We ran PBEsol on r2SCAN geometries on Ag solute in cubic HfN (hafnium nitride) (space group Fm-3m) (rich limits set by the pure elements or spontaneous vacancies, ignoring other compounds) (remark: the same calculation in r2SCAN missed its lab check) and found that its equilibrium activation energy of diffusion by Hf vacancies, from its most stable site (Hf-rich) is 5.55 eV, its equilibrium activation energy of diffusion by N vacancies, from its most stable site (Hf-rich) is 4.01 eV, its equilibrium activation energy of diffusion by Hf vacancies, from its most stable site (N-rich) is 3.65 eV and its equilibrium activation energy of diffusion by N vacancies, from its most stable site (N-rich) is 9.70 eV.